DFT results

Compound  Symmetry  System  Method  Remark  Result
cubic Mo  Im-3m  P interstitial  PBEsol + defect scattering theory  -  residual resistivity in the dilute limit 10.3 μΩ cm per at.%
reaction cyclo[CH(SiH2)CHCHCHCH]* → (Cp)* + SiH2* on Ni/Si-terminated NiSi(010) (axes b < a < c)  -  -  RPBE//rev-vdW-DF2  not checked against measurements  reaction energy (each species adsorbed separately) -0.44 eV
wurtzite AlN with Lu on 33.3% of the cation sites  -  (0001) film at -3% biaxial strain, one quasi-random Al32Lu16N48 cell  HSE06 on r²SCAN+rVV10 geometries  this method missed its lab check  calculated band gap (counting any defect levels) 4.5 eV
tetragonal (P42/nmc) ZrO2 with Lu on 12.5% of the cation sites and compensating vacancies on 3.12% of the O sites  -  stress-free, one quasi-random Zr28Lu4O62 cell  r²SCAN+rVV10  -  effective coordination number of Lu 7.7; mean bond length of Lu 2.291 Å; effective coordination number of Zr 6.8; mean bond length of Zr 2.157 Å; effective coordination number of O 3.5; mean bond length of O 2.172 Å
amorphous gallium-zinc oxide (5:1 Ga:Zn)  -  O atom (bonded to 3 Ga; 3.85 Å from the defect) at interstitial H (charge +1; as a hydroxyl; nearest metals Zn at 2.4 Å, Ga at 2.6 Å, Ga at 2.6 Å, Zn at 2.8 Å and Zn at 2.8 Å)  LAK on r²SCAN geometries  such values missed their lab check; a learned potential made the glass  quadrupole coupling C_Q of ¹⁷O 4.94 MHz
gas-phase reaction Hf(iPr)4 → HfH(iPr)3 + propene  -  -  transition-state theory on ωB97M-V//PBE0-D3(BJ)  not checked against measurements; the saddle lies below the separated products  log10 of the high-pressure rate constant in s⁻¹ (200 °C) -0.1; log10 of the high-pressure rate constant in s⁻¹ (300 °C) 2.1; log10 of the high-pressure rate constant in s⁻¹ (400 °C) 3.7
rearranged form of amorphous SiO2 with F  -  one impact of a neutral 15 eV Ar atom, incident along the normal, aimed at a point 0.1 Å from the highest Si atom, on a line that passes 0.89 Å from F 0.8 Å above the top and 0.10 Å from Si 0.4 Å below the top, slab at 0 K, depths below the host's highest atom, negative above it  r²SCAN molecular dynamics  one trajectory, not a mean; a learned potential made the glass  distance from the projectile to its nearest atom (at 1.3 fs) 3.26 Å; distance from the projectile to its nearest atom (at 8.9 fs) 2.64 Å; distance from the projectile to its nearest atom (at 16.7 fs) 2.07 Å; distance from the projectile to its nearest atom (at 25.5 fs) 1.80 Å; distance from the projectile to its nearest atom (at 39.3 fs) 2.06 Å; distance from the projectile to its nearest atom (at 65.9 fs) 2.42 Å
slab model of the monoclinic HfO₂ (111) surface (P21/c, free-standing, 5 cation layers)  -  with 4 × (O replaced by NH) on each face per 49 Å² cell  r²SCAN+rVV10  not checked against measurements  mean cation Bader charge in cation layer 1 (counted from the surface, mean of both faces) 2.54 e; mean cation Bader charge in cation layer 2 (counted from the surface, mean of both faces) 2.64 e; mean cation Bader charge in cation layer 3 (counted from the surface, mean of both faces) 2.65 e
second intermediate in the aqueous cleavage of the Si-O bond of Si(OSiH3)2(OCH3)-OSiH3 (a cluster model of SiO2) by acid hydrolysis with H3O⁺  -  3 further explicit waters, etchant at 1 mol/L, associative path; at this point: adduct  ωB97M-V/SMD//B3LYP-D4  -  Si-O Wiberg bond order (bond to the leaving group) 0.36; intrinsic atomic orbital charge on the central Si 1.88 e; intrinsic atomic orbital charge on the leaving O -0.83 e
product complex of the gas-phase ligand exchange Rh(Me-amd)(CO)2 + AlH3 → RhH(CO)2 + AlH2(Me-amd)  -  singlet; Me-amd: N,N'-dimethylacetamidinate  r²SCAN-D4//ωB97X-D3(BJ)  not checked against measurements  enthalpy at 298 K relative to the separated reactants -246.9 kJ/mol
the reaction SiF4* → SiF3* + F* on Si-terminated tetragonal MoSi2(112) precovered with 14.5 F per nm²  -  1.24 nm² cell  harmonic transition-state theory on RPBE//rev-vdW-DF2  the surface itself rearranges; the layer rearranges into a lower form than its reference; the layer has a lower arrangement that the search missed; counts from the reactant's rearranged layer; the top may be too high, as its layer is in a higher form than the reactant's; may include a further rebuilding of the surface; only an estimate, as no saddle converged  log10 of the forward rate constant in s⁻¹ (200 °C) -34.0; log10 of the forward rate constant in s⁻¹ (300 °C) -26.2; log10 of the forward rate constant in s⁻¹ (400 °C) -20.8
aqueous equilibrium [GeCl3(OH)2]⁻ + Cl⁻ + H⁺ ⇌ [GeCl4(OH)(H2O)]⁻  -  -  PBE0-D3(BJ)/SMD//B3LYP-D4 with 12 explicit outer waters  not checked against measurements, and ωB97M-V/SMD's mean absolute error on binding constants is 1.8 log units  log10 of the equilibrium constant at 25 °C -5.6
Cu2O(100) with 5.6 bridging OH per nm² (a model of copper's native oxide)  -  H2O adsorbed on a full inhibitor layer of (dimethylamino)trimethylsilane (bound by SiMe3(NMe2) + H* → SiC3H9* + C2H7N; 2.8 per nm²), 1.43 nm² cell  r²SCAN+rVV10  -  shortest distance from the molecule's H to the surface's O 1.71 Å; shortest distance from the molecule's O to the surface's H 2.02 Å; net Bader charge of the adsorbed molecule -0.02 e
the reaction cyclo[C(CH2CH2)CH(O)CHCHCHCH]* + O* → cyclo[C(CHCH2)CH(O)CHCHCHCH]* + OH* on Ru(10-15)  -  -  harmonic transition-state theory on r²SCAN+rVV10//rev-vdW-DF2  the same calculation in rev-vdW-DF2 missed its lab check on barriers; a lower path, on which other bonds change too, may exist  log10 of the forward rate constant in s⁻¹ (200 °C, per site at unit coverages) -4.4; log10 of the forward rate constant in s⁻¹ (300 °C, per site at unit coverages) -1.3; log10 of the forward rate constant in s⁻¹ (400 °C, per site at unit coverages) 0.9; log10 of the backward rate constant in s⁻¹ (300 °C, per site at unit coverages) -4.0
the aqueous oxidation of the Ge-Ge bond of GeF3-GeH3 (a cluster model of germanium) by peracetic acid  -  3 further explicit waters, etchant at 1 mol/L, an alternative to the lowest path found, multistep oxidation  ωB97M-V/SMD//B3LYP-D4  this method missed its lab check; ωB97M-V's barriers for Ge and SiGe are far above those from measured etch rates  Gibbs energy barrier at 25 °C (largest rise from the reactants or any minimum reached first) 82.4 kJ/mol
H/Si₀.₅Ge₀.₅(100)-(2×1) with two H per dimer, one on each atom  -  Ru atom (in C12H15Ru; bonded to H and 7 C, and to Si of the surface) of reacted (benzene)(1,3-cyclohexadiene)ruthenium (turned into C12H15Ru (with H from the slab, on Si)), coverage 0.82 per nm²  PBEsol ΔSCF on r²SCAN+rVV10 geometries  not checked against measurements; one random arrangement of the alloy; other products may be lower; less sure for a transition metal in a compound  core-level Ru 3d5/2 binding-energy shift (relative to Ru bonded to 10 C in gaseous Ru(C6H6)(chd)) -0.79 eV